Computed values

BEEF-vdW, with its ensemble's spread gives B2 ScAl (space group Pm-3m) a formation energy per atom of -0.45 eV atom⁻¹.
When CsSCN (Pnma) is measured, the formation enthalpy is -50 kcal/mol (298 K, thiocyanate). MS2 predicts that cesium thiocyanate (space group No. 62) has a formation energy per atom of -0.47 eV atom⁻¹.